First-principles data

According to r2SCAN+U, NiSnO3 (R-3) has a rms displacement along one axis at 298 K (Ni) of 0.065 Å, a rms displacement along one axis at 298 K (Sn) of 0.057 Å and a rms displacement along one axis at 298 K (O) of 0.070 Å.